Relaxed structures from a DFT study of O on P's site at the In core of the 90° Shockley partial in InP (F-43m)

They can include metastable forms and reference structures, such as a clean host or a free molecule. Learned potentials proposed many of the starting structures, and made any amorphous part.

The defect in the dipole's cell (In288OP287, charge -1), relaxed in r2SCAN:
576
Lattice="20.4103 -20.5032 0.021 22.9027 20.5032 -0.0398 0 0 16.707" pbc="T T T"
P 21.295 -17.515 0.021
P 16.29 -14.089 0.033
In 18.707 -13.24 0.026
P 11.415 -10.665 0.037
P 18.679 -10.677 0.015
In 13.842 -9.805 0.013
In 21.092 -9.825 0.007
P 21.137 -7.265 0.001
In 8.947 -6.357 0.022
In 16.331 -6.401 0.002
In 30.713 -6.425 -0.004
P 37.694 -3.912 0.013
P 8.848 -3.792 0.013
In 3.976 -2.988 0.034
P 39.78 -0.447 0.003
In 8.172 0.405 0.017
P 36.902 2.939 0.035
In 39.311 3.851 0.016
P 17.436 6.448 -0.012
P 24.595 6.424 -0.016
P 31.886 6.356 0.025
In 34.311 7.249 0.01
In 19.83 7.292 -0.014
In 27.02 7.266 -0.012
P 19.835 9.842 -0.003
P 27.052 9.829 -0.005
In 15.049 10.648 0.012
In 22.236 10.693 -0.007
In 29.473 10.684 0.005
P 22.186 13.247 0.003
P 29.44 13.251 -0.006
In 17.395 14.049 -0.002
In 24.59 14.098 -0.003
P 24.471 16.654 -0.001
In 19.644 17.499 0.002
P 3.604 -0.441 0.094
In 1.19 0.433 0.071
In 31.889 3.769 0.065
P 15.008 13.189 0.054
In 33.205 -3.079 0.222
In 14.543 0.591 0.19
P 33.946 -0.611 0.839
In 12.049 0.593 1.442
P 35.972 -0.61 1.811
P 12.745 -3.714 1.926
P 29.992 -0.494 1.916
In 12.667 -6.297 2.036
P 27.216 -3.867 2.041
In 29.617 -3.038 2.04
P 22.926 -0.43 2.041
In 25.372 0.446 1.958
P 11.423 3.032 2.024
P 25.699 2.993 2.041
In 28.164 3.816 2.041
In 6.774 3.89 2.004
In 13.785 3.946 2.047
In 9.076 7.298 2.035
P 17.666 -17.504 2.128
In 20.078 -16.654 2.114
P 19.933 -14.099 2.106
P 27.104 -14.071 2.063
In 15.032 -13.275 2.122
In 22.337 -13.253 2.094
P 15.036 -10.69 2.109
P 22.297 -10.696 2.086
P 29.454 -10.672 2.07
In 31.867 -9.89 2.075
In 10.212 -9.76 2.126
In 17.463 -9.831 2.107
In 24.7 -9.848 2.073
P 31.846 -7.361 2.069
P 17.513 -7.261 2.105
P 24.725 -7.289 2.07
P 10.225 -7.168 2.111
In 19.94 -6.409 2.091
In 27.12 -6.422 2.064
P 5.233 -3.82 2.133
P 20.088 -3.847 2.09
In 36.513 -3.119 2.117
In 22.514 -2.973 2.062
In 15.272 -2.928 2.058
P 15.896 -0.44 2.114
In 18.269 0.432 2.101
In 40.866 0.445 2.11
P 4.421 2.97 2.084
P 18.492 2.989 2.072
In 35.553 3.707 2.103
In 20.89 3.862 2.072
P 35.509 6.315 2.089
P 20.998 6.419 2.079
P 28.241 6.389 2.068
P 13.846 6.476 2.074
In 30.677 7.24 2.114
In 16.252 7.274 2.081
In 23.404 7.281 2.079
P 16.247 9.814 2.096
P 23.434 9.84 2.087
P 30.703 9.825 2.094
In 18.636 10.682 2.091
In 25.847 10.694 2.087
P 18.578 13.231 2.104
P 25.813 13.256 2.091
In 20.967 14.094 2.092
In 28.229 14.121 2.092
P 20.837 16.647 2.097
In 23.224 17.51 2.082
P 22.871 20.061 2.083
In 34.231 -6.537 2.193
In 7.653 -2.919 2.155
In 4.818 0.426 2.167
P 33.029 2.883 2.211
P 34.166 -4.01 2.345
P 7.269 -0.373 2.251
In 32.309 0.405 2.518
P 12.31 -0.422 3.837
In 28.808 0.417 3.978
P 30.622 -4.084 4.11
P 23.67 -3.867 4.145
In 26.072 -2.991 4.124
In 11.638 -2.888 4.091
P 26.417 -0.444 4.096
P 39.571 -0.432 4.117
In 37.073 0.41 4.123
P 29.349 2.94 4.15
P 14.917 2.974 4.121
In 10.266 3.941 4.122
In 24.5 3.851 4.141
P 10.268 6.479 4.116
P 21.256 -17.524 4.214
In 23.65 -16.666 4.204
P 16.287 -14.11 4.203
P 23.52 -14.116 4.189
In 18.707 -13.261 4.196
In 25.913 -13.268 4.175
P 11.417 -10.675 4.207
P 18.683 -10.697 4.187
P 25.861 -10.719 4.171
In 28.251 -9.872 4.163
In 13.831 -9.772 4.186
In 21.096 -9.846 4.178
P 21.136 -7.286 4.171
P 28.239 -7.337 4.156
P 13.855 -7.183 4.157
In 30.655 -6.599 4.162
In 16.306 -6.367 4.187
In 23.545 -6.427 4.159
In 9.028 -6.244 4.209
P 37.67 -3.873 4.244
P 16.422 -3.8 4.19
P 9.066 -3.634 4.215
In 3.937 -2.996 4.208
In 18.891 -2.965 4.172
P 3.549 -0.45 4.195
P 19.345 -0.431 4.23
In 1.136 0.425 4.199
In 14.704 0.402 4.189
In 21.78 0.437 4.164
P 22.072 2.989 4.156
P 36.868 2.969 4.176
P 7.877 3.107 4.153
In 17.307 3.84 4.157
In 39.31 3.827 4.169
P 17.406 6.398 4.172
P 24.613 6.415 4.158
P 31.873 6.364 4.224
In 34.311 7.233 4.182
In 12.663 7.295 4.161
In 19.801 7.266 4.169
In 27.039 7.269 4.16
P 12.647 9.826 4.159
P 19.82 9.822 4.181
P 27.079 9.841 4.168
In 15.057 10.622 4.194
In 22.219 10.685 4.175
In 29.502 10.723 4.181
P 15.025 13.151 4.238
P 22.167 13.241 4.183
P 29.509 13.308 4.173
In 17.382 14.079 4.198
In 24.57 14.093 4.175
P 24.437 16.649 4.175
In 19.616 17.529 4.174
In 31.845 3.783 4.287
In 32.918 -3.141 4.411
In 8.375 0.592 4.384
P 32.193 -0.653 4.923
In 10.852 0.584 5.649
P 30.154 -0.668 5.857
In 27.094 -6.46 6.246
P 20.096 -3.854 6.246
P 27.152 -3.91 6.222
In 29.553 -3.159 6.183
In 22.523 -2.986 6.24
P 36.05 -0.451 6.249
P 22.937 -0.445 6.247
In 25.35 0.449 6.227
In 40.783 0.423 6.235
P 11.435 3.033 6.181
P 25.686 2.996 6.236
In 20.875 3.843 6.244
In 28.138 3.837 6.227
In 13.821 3.869 6.223
P 13.84 6.42 6.232
In 9.076 7.277 6.214
In 23.402 7.265 6.246
P 22.84 20.076 6.237
P 17.628 -17.517 6.309
In 20.049 -16.674 6.311
P 19.915 -14.114 6.293
P 27.099 -14.083 6.283
In 22.321 -13.268 6.284
In 15.07 -13.235 6.292
P 15.052 -10.661 6.269
P 22.28 -10.71 6.274
P 29.45 -10.689 6.251
In 24.683 -9.864 6.267
In 31.856 -9.88 6.271
In 10.217 -9.772 6.3
In 17.477 -9.823 6.271
P 31.832 -7.353 6.273
P 17.525 -7.26 6.258
P 24.698 -7.308 6.256
P 10.226 -7.177 6.298
In 34.225 -6.524 6.334
In 19.949 -6.411 6.257
In 12.667 -6.306 6.272
P 5.207 -3.848 6.284
P 12.737 -3.719 6.272
In 36.442 -2.986 6.319
In 7.615 -2.924 6.282
In 15.241 -2.913 6.302
P 7.003 -0.431 6.314
In 4.635 0.417 6.313
In 18.104 0.435 6.304
P 4.404 2.974 6.287
P 18.46 2.982 6.259
In 35.638 3.822 6.303
In 6.77 3.877 6.307
P 20.992 6.404 6.253
P 28.236 6.403 6.255
P 35.557 6.396 6.27
In 16.234 7.263 6.263
In 30.671 7.255 6.305
P 16.239 9.807 6.288
P 23.43 9.825 6.257
P 30.701 9.835 6.276
In 18.626 10.686 6.269
In 25.844 10.676 6.256
P 18.569 13.236 6.289
P 25.802 13.238 6.256
In 20.955 14.11 6.267
In 28.215 14.099 6.253
P 20.819 16.666 6.268
In 23.208 17.525 6.26
P 34.146 -4.005 6.42
P 15.637 -0.372 6.419
P 33.198 2.971 6.36
In 33.625 0.455 6.691
P 10.57 -0.451 8.018
In 29.171 0.399 8.14
P 26.646 -0.441 8.226
In 28.259 -9.85 8.334
P 28.257 -7.312 8.338
P 13.89 -7.231 8.337
In 23.542 -6.409 8.341
P 30.654 -3.967 8.314
P 16.479 -3.844 8.344
P 23.686 -3.848 8.331
In 18.926 -2.989 8.343
In 26.096 -2.964 8.318
In 11.269 -2.917 8.264
P 19.342 -0.452 8.342
P 39.671 -0.435 8.348
In 21.755 0.435 8.319
P 22.063 2.986 8.332
P 29.408 2.954 8.282
In 10.295 3.904 8.267
In 24.489 3.857 8.325
P 10.261 6.445 8.298
P 24.599 6.415 8.339
In 12.662 7.261 8.316
In 19.824 7.293 8.343
In 27.026 7.256 8.346
P 12.651 9.796 8.326
P 27.054 9.821 8.349
In 22.231 10.698 8.345
P 22.178 13.253 8.348
In 24.582 14.103 8.344
P 24.46 16.659 8.338
P 21.278 -17.521 8.407
In 23.684 -16.669 8.419
P 16.281 -14.105 8.385
P 23.524 -14.118 8.381
In 25.914 -13.269 8.377
In 18.695 -13.25 8.378
P 11.419 -10.68 8.39
P 18.673 -10.685 8.366
P 25.871 -10.716 8.363
In 13.842 -9.807 8.367
In 21.086 -9.832 8.358
P 21.131 -7.271 8.352
In 30.656 -6.496 8.353
In 8.944 -6.359 8.389
In 16.331 -6.401 8.353
P 37.63 -3.853 8.409
P 8.844 -3.794 8.399
In 3.965 -2.983 8.379
P 3.55 -0.441 8.435
In 37.192 0.341 8.435
In 1.122 0.421 8.382
In 8.191 0.401 8.385
P 36.87 2.929 8.375
P 7.949 2.977 8.42
P 14.959 3.118 8.361
In 31.896 3.76 8.44
In 39.275 3.827 8.362
In 17.347 3.908 8.353
P 17.43 6.449 8.354
P 31.89 6.351 8.388
In 34.321 7.228 8.375
P 19.832 9.843 8.354
In 15.041 10.658 8.373
In 29.474 10.677 8.368
P 14.988 13.197 8.422
P 29.44 13.246 8.351
In 17.355 14.107 8.368
In 19.591 17.523 8.356
In 33.003 -3.062 8.493
In 14.531 0.603 8.553
P 33.654 -0.703 8.872
In 12.032 0.592 9.804
P 12.749 -3.715 10.292
P 29.98 -0.509 10.348
In 25.399 0.434 10.315
P 22.283 -10.691 10.445
P 29.457 -10.67 10.421
In 31.872 -9.881 10.43
In 24.681 -9.831 10.434
P 31.855 -7.353 10.424
P 24.709 -7.28 10.431
In 19.941 -6.409 10.442
In 27.108 -6.428 10.423
In 12.671 -6.301 10.395
P 27.196 -3.877 10.412
P 20.095 -3.848 10.442
In 22.523 -2.974 10.418
In 29.594 -3.042 10.408
In 15.277 -2.936 10.411
P 22.944 -0.433 10.394
In 40.86 0.427 10.428
P 11.342 3.017 10.393
P 18.491 2.983 10.429
P 25.712 2.985 10.397
In 28.181 3.802 10.398
In 13.729 3.938 10.435
In 20.891 3.857 10.423
P 21 6.415 10.429
P 28.249 6.378 10.424
P 13.822 6.467 10.431
In 9.075 7.306 10.372
In 16.232 7.272 10.442
In 23.406 7.282 10.427
P 23.437 9.843 10.433
In 18.622 10.685 10.44
In 25.85 10.702 10.434
P 18.568 13.233 10.442
P 25.819 13.268 10.435
In 20.956 14.096 10.436
In 28.235 14.14 10.44
P 20.828 16.644 10.427
In 23.213 17.505 10.422
P 22.867 20.053 10.417
P 17.63 -17.517 10.48
In 20.031 -16.66 10.471
P 19.918 -14.101 10.463
P 27.127 -14.12 10.475
In 15.026 -13.284 10.475
In 22.316 -13.246 10.456
P 15.037 -10.695 10.46
In 10.217 -9.773 10.48
In 17.461 -9.832 10.456
P 17.515 -7.262 10.455
P 10.231 -7.179 10.466
In 34.22 -6.436 10.543
P 5.243 -3.792 10.48
In 7.659 -2.869 10.539
In 36.483 -2.876 10.503
P 15.871 -0.441 10.48
P 36.034 -0.396 10.549
In 4.77 0.419 10.507
In 18.252 0.426 10.457
P 4.494 2.977 10.513
In 35.582 3.654 10.492
P 35.517 6.284 10.452
In 30.689 7.222 10.483
P 16.233 9.813 10.455
P 30.708 9.812 10.455
P 34.15 -3.91 10.624
P 7.249 -0.29 10.638
P 33.058 2.836 10.561
In 6.885 3.835 10.597
In 32.394 0.315 10.776
P 12.25 -0.406 12.216
In 28.813 0.421 12.375
In 37.419 0.415 12.442
P 23.516 -14.106 12.542
In 18.71 -13.239 12.55
In 25.902 -13.235 12.524
P 18.684 -10.68 12.541
P 25.86 -10.695 12.524
In 28.256 -9.861 12.511
In 13.833 -9.779 12.537
In 21.093 -9.828 12.534
P 21.137 -7.272 12.528
P 28.25 -7.326 12.511
P 13.86 -7.189 12.512
In 30.665 -6.577 12.51
In 16.31 -6.373 12.539
In 23.543 -6.408 12.519
P 30.649 -4.063 12.473
P 23.675 -3.853 12.511
P 37.698 -3.873 12.539
P 16.429 -3.807 12.541
In 18.896 -2.97 12.523
In 26.081 -2.988 12.499
In 11.637 -2.891 12.453
P 3.536 -0.463 12.542
P 26.421 -0.442 12.474
In 1.131 0.422 12.535
In 21.78 0.436 12.507
P 29.362 2.94 12.517
P 14.902 2.971 12.48
P 22.079 2.988 12.504
O 7.909 3.241 12.52
In 17.299 3.836 12.508
In 10.103 3.881 12.46
In 24.505 3.853 12.486
In 39.314 3.854 12.534
P 10.2 6.427 12.466
P 17.401 6.393 12.522
P 24.614 6.419 12.506
In 34.318 7.219 12.529
In 12.622 7.255 12.514
In 19.799 7.26 12.515
In 27.039 7.275 12.504
P 12.624 9.798 12.515
P 19.82 9.815 12.521
P 27.079 9.848 12.517
In 15.03 10.635 12.542
In 22.218 10.681 12.521
In 29.502 10.727 12.53
P 22.168 13.236 12.523
P 29.508 13.315 12.522
In 17.381 14.087 12.536
In 24.57 14.089 12.521
P 24.434 16.642 12.516
In 19.654 17.516 12.533
P 21.232 -17.526 12.562
In 23.613 -16.659 12.556
P 16.3 -14.087 12.559
P 11.42 -10.687 12.561
In 9.028 -6.25 12.557
P 9.073 -3.636 12.567
In 3.93 -3.002 12.555
P 19.346 -0.436 12.576
P 39.839 -0.439 12.58
In 14.672 0.401 12.553
P 36.918 2.966 12.579
In 31.884 3.717 12.642
P 31.89 6.319 12.586
P 15.012 13.174 12.575
In 32.952 -3.101 12.731
In 8.395 0.832 12.698
P 32.286 -0.616 13.366
In 10.899 0.693 14.046
P 30.216 -0.629 14.245
In 6.867 3.839 14.435
In 29.61 -3.115 14.547
P 36.25 -0.462 14.538
P 11.389 3.137 14.523
P 19.922 -14.094 14.643
P 27.126 -14.117 14.574
In 15.077 -13.227 14.644
In 22.322 -13.242 14.631
P 15.054 -10.655 14.625
P 22.287 -10.687 14.625
P 29.459 -10.668 14.602
In 31.866 -9.858 14.626
In 10.217 -9.774 14.645
In 17.479 -9.818 14.628
In 24.685 -9.828 14.614
P 17.527 -7.257 14.616
P 24.714 -7.276 14.609
P 31.855 -7.325 14.623
P 10.229 -7.18 14.644
In 19.95 -6.407 14.615
In 27.117 -6.439 14.602
In 12.671 -6.311 14.623
P 20.094 -3.851 14.604
P 27.205 -3.889 14.59
P 5.216 -3.828 14.632
P 12.746 -3.723 14.621
In 22.517 -2.98 14.599
In 36.536 -3.01 14.625
In 7.62 -2.889 14.607
P 7.036 -0.371 14.593
P 22.921 -0.439 14.6
In 4.639 0.401 14.648
In 18.108 0.432 14.648
In 25.324 0.463 14.574
In 40.967 0.451 14.645
P 4.478 2.969 14.561
P 18.471 2.978 14.598
P 25.684 3.006 14.588
In 20.883 3.845 14.588
In 13.816 3.899 14.568
In 28.134 3.857 14.568
P 13.835 6.439 14.586
P 20.995 6.406 14.601
P 28.233 6.419 14.604
P 35.562 6.41 14.633
In 9.08 7.301 14.575
In 16.235 7.272 14.608
In 23.403 7.27 14.593
In 30.675 7.251 14.641
P 16.237 9.814 14.626
P 23.432 9.831 14.607
P 30.702 9.833 14.623
In 18.632 10.671 14.61
In 25.846 10.685 14.606
P 18.586 13.217 14.614
P 25.808 13.248 14.607
In 20.973 14.091 14.62
In 28.222 14.115 14.605
P 20.853 16.641 14.623
In 23.237 17.511 14.619
P 22.966 20.067 14.636
P 17.643 -17.507 14.673
In 20.045 -16.652 14.661
In 34.247 -6.489 14.684
In 15.251 -2.92 14.653
In 35.68 3.843 14.654
P 34.204 -3.95 14.763
P 15.642 -0.38 14.762
P 33.253 2.924 14.752
In 33.918 0.433 15.066
P 10.556 -0.432 16.35
In 29.112 0.436 16.455
In 11.273 -2.91 16.599
P 26.614 -0.427 16.575
In 37.376 0.393 16.617
P 7.952 2.98 16.595
P 29.395 2.978 16.63
In 23.698 -16.661 16.699
P 23.539 -14.107 16.707
In 25.927 -13.248 16.677
P 25.895 -10.691 16.683
In 28.284 -9.814 16.691
P 28.309 -7.265 16.69
P 13.891 -7.232 16.691
In 23.548 -6.403 16.699
P 30.792 -3.865 16.675
P 16.477 -3.845 16.701
P 23.689 -3.842 16.686
In 18.921 -2.987 16.699
In 26.098 -2.957 16.662
P 19.342 -0.451 16.69
In 21.747 0.444 16.67
P 22.06 2.993 16.684
P 14.979 3.107 16.677
In 10.294 3.929 16.669
In 17.362 3.906 16.688
In 24.483 3.868 16.674
P 10.261 6.466 16.658
In 12.666 7.269 16.68
P 12.655 9.803 16.679
